alpha-quartz SiO2 (P3221), Mg on Si's site, charge -2, atom: O with 1 Si at 1.55 Å and 1 Mg at 1.90 Å, 1.9 Å from the defect
functional: r²SCAN
ground-state partial charge on oxygen from Bader analysis: -1.58 e
Δq_Bader(O) relative to the pristine bulk: 0.04 e